Simulation summary

PBEsol run on orthorhombic CuNi in Cmmm, no. 65 finished: atomic volume = 10.8 Å³ per atom